Formula & Space group & System & Functional & Calculated band gap [eV] \\
\hline
BaVAsO6 & P312, #149 & (11-20) surface plane, film 5.0 angstroms in thickness & HSE & 4.76 \\
PdNi4Cu4 & I4/mmm, #139 & (001) surface plane, film 7.1 angstroms in thickness & GGA-PBEsol & 0.00 \\
WAlO4 & P21/c, #14 & - & HISS & 0.00 \\
CaLaNiCu & Amm2 & (010) surface, 3.9 Å film & HSE & 0.00 \\